First-principles data

aminated monoclinic HfO2(001), with 3.8 bridging NH2 and 3.8 bridging OH per nm², surface Hf atom (bonded to 5 O and N, and to O of the adsorbate; 1.2 Å below the adsorbate-free surface's top heavy atom) beside intact adsorbed EtOH, coverage 0.95 per nm² / r2SCAN ΔSCF on r2SCAN+rVV10 geometries (remark: its lab check passed, but had no case like this; the surface is metastable, as it has a lower form; less sure for a transition metal in a compound) / XPS chemical shift of Hf 4f7/2 from the substrate component: -0.15 eV / Hf 4f7/2 BE shift from the substrate line (initial-state part only): -0.31 eV / relaxation contribution to the Hf 4f7/2 chemical shift with respect to the substrate peak: 0.16 eV